According to HISS, Si_2O≡Si dangling bond near the Si(001)/Al₂O₃ interface (0.6 Å into the Si from interface 1, the upper (001) face of Si against Al2O3, total charge 0, reaction: Si• + H2O → Si-OH + H) (remark: one path at one site in one model; the released atom ends up bonded, not free; an end point may not be fully relaxed; the path dips below its start; not checked against measurements) has a relative energy of the initial state (zero: separated neutral dangling bond and H₂O gas molecule) of -0.02 eV.

At the PBE0-D3(BJ) on r2SCAN+rVV10 geometries level, one H2 molecule in amorphous hydrogenated silicon carbonitride (a-SiCN:H) containing 21 at.% hydrogen (Si₄₆N₃₂C₂₆H₂₈ model) (guest in the most stable position of one cell, its centre 2.6 Å from the nearest atom of the empty glass, nearest guest–host pair H–H at 2.51 Å) (remark: not checked against measurements; the glass is a bond-switching model; for the intact gas, which may also react with the glass) shows a solution energy (relative to the free gas, negative if bound) of -0.19 eV.